First-principles data

We ran DFT (r2SCAN) on a (210)-oriented surface of La2ZnO4 (#62) and found that its ionization energy is 4.94 eV.
When GeSi3C4 (#31) is calculated with hybrid DFT (HSE06), the computed E_g^dir is 3.49 eV.